Computed values

* Fe3H2O10P2 (P2_1/c, No. 14): r2SCAN+U shear modulus 50.4 GPa, Young's modulus 130 GPa, Poisson ratio 0.29, density 3.63 g/cm³, hydrostatic bulk modulus 102 GPa, universal anisotropy index 0.51 [expt.: density = 3.6 g/cm³ (barbosalite)]